Simulation summary

Q: What does PBEsol ΔSCF on r2SCAN+rVV10 geometries give for a surface Al atom (bonded to 3 O, and to Cl of the adsorbate; 0.5 Å above the adsorbate-free surface's top heavy atom) beside intact adsorbed BCl3 on pristine α-Al2O3(0001) (adsorbed at a surface density of 0.73 × 10¹⁴ per cm²) (remark: its lab check passed, but had no case like this; at best metastable, as a reacted form is lower; a bond of the surface opens)?
A: The binding energy offset of the aluminum 2p3/2 photoemission peak from the substrate's own peak is 0.94 eV.

Q: What does r2SCAN ΔSCF on r2SCAN+rVV10 geometries give for a surface Al atom (bonded to 6 Ru and 4 Al, and to Hf of the adsorbate; 0.1 Å above the adsorbate-free surface's top heavy atom) beside intact adsorbed HfCp(NMe2)3 on bare (110) face of RuAl (adsorbed at a surface density of 1.00 × 10¹⁴ per cm²) (remark: its lab check passed, but had no case like this; partly dissociated, with a bond stretched by over 18%; at best metastable, as a reacted form is lower)?
A: The binding energy offset of the aluminum 2p3/2 photoemission peak from the substrate's own peak is 0.45 eV, the initial-state term of ΔEB(Al 2p3/2) relative to the substrate line is 0.60 eV and the final-state term of ΔEB(Al 2p3/2) relative to the substrate peak is -0.15 eV.

Task: estimate the RPBE ΔSCF on r2SCAN+rVV10 geometries result for a surface Al atom (bonded to 6 Ni and 2 Al, and to F of the adsorbate; 0.3 Å above the adsorbate-free surface's top heavy atom) beside reacted hexafluorobutadiene (split into 2 × F (on Al) and C4F4 (on Al and Ni)) on bare (110) face of NiAl (adsorbed at a surface density of 1.08 × 10¹⁴ per cm²) (remark: its lab check passed, but had no case like this; other products may be lower).
Answer: binding energy offset of the aluminum 2p3/2 photoemission peak from the substrate's own peak 0.18 eV

Q: What does r2SCAN ΔSCF on r2SCAN+rVV10 geometries give for a surface Al atom (bonded to 3 N, and to Cl of the adsorbate; level with the adsorbate-free surface's top heavy atom) beside reacted AlMe2Cl (split into CH3AlCl (on Al and N) and CH3 (on Al)) on bare AlN(10-10) (coverage 1.08 per nm²) (remark: its lab check passed, but had no case like this; other products may be lower)?
A: The binding energy offset of the aluminum 2p3/2 photoemission peak from the substrate's own peak is 0.65 eV, the initial-state term of ΔEB(Al 2p3/2) relative to the substrate line is 0.53 eV and the final-state term of ΔEB(Al 2p3/2) relative to the substrate peak is 0.12 eV.